Computed values

## triclinic AlGa₁₀SbP₁₂ (space group P1)
revPBE results
remark: doubtful: it includes the strain energy of another functional's geometry
mixing enthalpy with respect to Cm Ga₅AlP₆ and Cm Ga₅SbP₆: 12.90 meV per atom